formula; symmetry; case; functional; remark; surface energy σ [J m⁻²]
Ti4Cu2O; Fd-3m; (311) surface; r2SCAN meta-GGA; -; 2.20
Li2Sn2S3; C2/c; (110) facet; r²SCAN+rVV10; -; 0.37
Co3In2; R-3m; (10-11) surface; r2SCAN meta-GGA; -; 1.11
Ba2MgTeO6; Fm-3m; (111) surface; r²SCAN+rVV10; -; 1.42
Ba4Nb2O9; P321; (10-11) facet; r2SCAN meta-GGA; -; 0.72
Al3O3N; R-3m; (10-10) facet; r²SCAN+rVV10; -; 2.38
double perovskite Ca2CrWO6; -; (010) facet; r2SCAN meta-GGA; -; 1.13
La2NiPtO6; P21/c; (100) facet; r2SCAN meta-GGA; -; 1.45
LiMgRhGa; F-43m; (331) facet; r2SCAN meta-GGA; -; 1.08
WPd3; I4/mmm; (112) surface; r2SCAN meta-GGA; -; 2.03
BaRh2P2; I4/mmm; (105) surface; r2SCAN meta-GGA; -; 0.82
Fe2Co5; C2/m; (112) facet; r2SCAN meta-GGA; -; 2.56
Y7ScCr8Te8O48; P-1; (10-11) facet; r²SCAN+U; may be polar; 1.33
Ba2Sb3; P21/c; (10-2) surface; r²SCAN+rVV10; -; 0.55
ordered Mg0.75Zn0.25Se; P-43m; (211) facet; r2SCAN meta-GGA; -; 0.71
spinel MgMn2O4; I41/amd; (001) facet; r2SCAN meta-GGA; may be polar; 1.13
CeNiZn; P-62m; (10-11) facet; r2SCAN meta-GGA; -; 1.26
Zr4CoPd; I422; (100) surface; r2SCAN meta-GGA; -; 1.78
SrCu4Sn2; I4/mcm; (310) facet; r2SCAN meta-GGA; -; 0.90
CdGeP2 chalcopyrite; -; (116) facet; r2SCAN meta-GGA; -; 0.78
φ-Mn3Al10; -; (10-11) facet; r2SCAN meta-GGA; -; 1.46
SrAuAs; P63/mmc; (10-13) surface; r2SCAN meta-GGA; -; 0.80
CaZn2As2; P-3m1; (10-12) surface; r2SCAN meta-GGA; -; 0.67
Bi6VO12; R-3; (11-20) facet; r2SCAN meta-GGA; perhaps lowered by a distortion; 0.15